First-principles data

| Crystal | Case | Theory | Remark | Result |
|---|---|---|---|---|
| Ir(111), with a quarter layer of O in fcc hollows (2×2) | Cl atom (in Cl4Mo; bonded to Mo, and to Ir of the surface; Cl-Mo 2.50 Å, Cl-surface Ir 2.40 Å; one of 2 alike) of reacted MoCl5 (split into Cl4Mo (on Ir and O) and Cl (on Ir)), coverage 0.98 per nm² | RPBE ΔSCF on r²SCAN+rVV10 geometries | not checked against measurements; other products may be lower | Cl 2p3/2 BE shift (after adding the work function of the surface without adsorbates, reference: Cl attached to H in HCl vapor) -3.75 eV |
| pristine TiN (100) facet | Cl atom (bonded to Ti of the surface) of the adsorbed product of the step SiCl3* → SiCl2* + Cl* (earlier: Si2Cl6 dissociates at its bond to SiCl3; SiCl3 = trichlorosilyl), θ = 0.86 nm⁻² | r²SCAN ΔSCF on r²SCAN+rVV10 geometries | not checked against measurements; the program warned about the relaxation's electronic state; the product may have lower forms | Cl 2p3/2 BE shift (after adding the work function of the surface without adsorbates, reference: Cl attached to Si in Si2Cl6 vapor) -5.86 eV; Cl 2p3/2 BE shift, initial-state part (adsorbate-free surface WF added, reference: Cl bonded to Si in gas-phase Si2Cl6) -3.49 eV; electronic relaxation part of the work-function-corrected chlorine 2p3/2 XPS shift vs. Cl attached to Si in Si2Cl6 vapour (Φ of the adsorbate-free surface added) -2.37 eV |
| Ge(100)-(2×1) with every dimer capped by one OH and one H, the OH groups aligned on one side of the row | Cl atom (bonded to Ge of the surface) of reacted BCl3 (split into BCl2HO (with OH from the slab, with no bond to the surface) and Cl (on Ge)), θ = 0.78 nm⁻² | PBEsol ΔSCF on r²SCAN+rVV10 geometries | not checked against measurements; other products may be lower | Cl 2p3/2 binding energy shift relative to Cl bonded to B in gas-phase BCl3 -3.62 eV |
| bare Au(111) slab | Cl atom (in Cl4Mo; bonded to Mo; Cl-Mo 2.25 Å) of the adsorbed product of the step MoCl5 → MoCl4* + Cl*, θ = 0.86 nm⁻² | RPBE ΔSCF on r²SCAN+rVV10 geometries | not checked against measurements; the real surface's full reconstruction is left out; the product may have lower forms | Cl 2p3/2 BE shift (after adding the work function of the surface without adsorbates, reference: Cl attached to H in HCl vapor) -4.64 eV |
| bare Al(111) | Cl atom (in Cl4W; bonded to W, and to Al of the surface; one of 2 alike) of the adsorbed product of the step WCl5 → WCl4* + Cl*, coverage 0.91 per nm² | PBEsol ΔSCF on r²SCAN+rVV10 geometries | not checked against measurements; the product may have lower forms | Cl 2p3/2 BE shift (after adding the work function of the surface without adsorbates, reference: Cl attached to H in HCl vapor) -4.15 eV |
| clean Si-Co-Si trilayer-terminated CoSi2(111) | Cl atom (bonded to W) of intact adsorbed WOCl4, θ = 0.91 nm⁻² | r²SCAN ΔSCF on r²SCAN+rVV10 geometries | not checked against measurements; partly dissociated, with a bond stretched by over 18%; at best metastable, as a reacted form is lower; a charge-transfer final state, so the main line may lie higher | Cl 2p3/2 BE shift (after adding the work function of the surface without adsorbates, reference: Cl attached to W in WOCl4 vapor) -2.68 eV; electronic relaxation part of the work-function-corrected chlorine 2p3/2 XPS shift vs. Cl attached to W in WOCl4 vapour (Φ of the adsorbate-free surface added) -2.20 eV |
| bare, distorted (100) surface of cubic TaN | Cl atom (bonded to Si, and to Ta of the surface; one of 2 alike) of intact adsorbed SiH2Cl2, θ = 0.65 nm⁻² | r²SCAN ΔSCF on r²SCAN+rVV10 geometries | not checked against measurements; the thin slab distorts; the surface is metastable, as it has a lower form; the slab is probably too thin, so it may be 0.4 eV off; at best metastable, as a reacted form is lower | Cl 2p3/2 BE shift (after adding the work function of the surface without adsorbates, reference: Cl attached to Si in SiH2Cl2 vapor) -3.31 eV; Cl 2p3/2 BE shift, initial-state part (adsorbate-free surface WF added, reference: Cl bonded to Si in gas-phase SiH2Cl2) -0.74 eV; electronic relaxation part of the work-function-corrected chlorine 2p3/2 XPS shift vs. Cl attached to Si in SiH2Cl2 vapour (Φ of the adsorbate-free surface added) -2.57 eV |
| gaseous phosphoryl chloride (POCl3) | Cl atom (bonded to P; one of 3 alike), isolated molecule | CCSD(T) with a fixed core hole on r²SCAN+rVV10 geometries | - | Cl 2p3/2 binding energy shift relative to Cl bonded to H in gas-phase HCl -0.07 eV |
| hydroxylated bixbyite Y2O3(111) substrate with 3.1 × 10¹⁴ bridging OH groups/cm² | Cl atom (in Cl3Ti; bonded to Ti, and to 2 Y of the surface; one of 2 alike) of the adsorbed product of the step O-H* + TiCl4 → O-TiCl3* + HCl, θ = 0.52 nm⁻² | PBEsol ΔSCF on r²SCAN+rVV10 geometries | not checked against measurements; the product may have lower forms | Cl 2p3/2 binding energy shift relative to Cl bonded to Ti in gas-phase TiCl4 -3.29 eV |
| clean α-Al2O3(0001) surface | Cl atom (in Cl5W; bonded to W, and to Al of the surface; Cl-W 2.53 Å, Cl-surface Al 2.29 Å) of reacted WCl6 (split into Cl5OW (with O from the slab, on Al) and Cl (on Al)), θ = 0.73 nm⁻² | HSE06 ΔSCF on r²SCAN+rVV10 geometries | not checked against measurements; other products may be lower | Cl 2p3/2 binding energy shift relative to Cl bonded to W in gas-phase WCl6 -0.89 eV |
| hydroxylated (-111) face of monoclinic-phase HfO2 bearing 2.3 terminal and 2.3 bridging OH groups per square nanometer | Cl atom (bonded to Si, and to Hf of the surface) of intact adsorbed SiCl2, θ = 0.76 nm⁻² | HSE06 ΔSCF on r²SCAN+rVV10 geometries | not checked against measurements; at best metastable, as a reacted form is lower | Cl 2p3/2 binding energy shift relative to Cl bonded to Si in gas-phase SiCl2 -2.54 eV |
| bare diamond(100), with symmetric dimers (2×1) | Cl atom (in Cl3Si; bonded to Si; one of 3 alike) of reacted SiCl4 (split into Cl3Si (on C) and Cl (on C)), θ = 0.99 nm⁻² | HSE06 ΔSCF on r²SCAN+rVV10 geometries | not checked against measurements; other products may be lower | Cl 2p3/2 binding energy shift relative to Cl bonded to Si in gas-phase SiCl4 -1.49 eV |
| NH2/H-terminated AlN(10-10) (one NH2 on each top-layer Al, one H on each top-layer N) | Cl atom (in Cl3Ti; bonded to Ti) of the adsorbed product of the step N-H* + TiCl4 → N-TiCl3* + HCl, θ = 1.08 nm⁻² | PBEsol ΔSCF on r²SCAN+rVV10 geometries | not checked against measurements; the product may have lower forms | Cl 2p3/2 binding energy shift relative to Cl bonded to Ti in gas-phase TiCl4 -4.59 eV |
| bare Si(100), with buckled dimers (p(2×2)) | Cl atom (bonded to Mo) of intact adsorbed MoO2Cl2, coverage 0.85 per nm² | HSE06 ΔSCF on r²SCAN+rVV10 geometries | not checked against measurements; at best metastable, as a reacted form is lower; less sure, as electrons probably drifted into a level that the hole pulls down | Cl 2p3/2 binding energy shift relative to Cl bonded to Mo in gas-phase MoO2Cl2 -2.73 eV |
| pristine β-Si3N4(0001) | Cl atom (bonded to Ta; Cl-Ta 2.22 Å) of intact adsorbed TaCl5, θ = 0.67 nm⁻² | PBEsol ΔSCF on r²SCAN+rVV10 geometries | not checked against measurements; the surface is metastable, as it has a lower form; partly dissociated, with a bond stretched by over 18%; less sure, as electrons probably drifted into a level that the hole pulls down | Cl 2p3/2 chemical shift referenced to gas-phase TaCl5, mean of 5 Cl bonded to Ta -0.55 eV |
| Ru(0001) slab with H adatoms in threefold fcc sites at full monolayer coverage | Cl atom (bonded to P; one of 3 alike) of intact adsorbed PCl3, θ = 0.99 nm⁻² | PBEsol ΔSCF on r²SCAN+rVV10 geometries | not checked against measurements | Cl 2p3/2 BE shift (after adding the work function of the surface without adsorbates, reference: Cl attached to P in PCl3 vapor) -2.03 eV |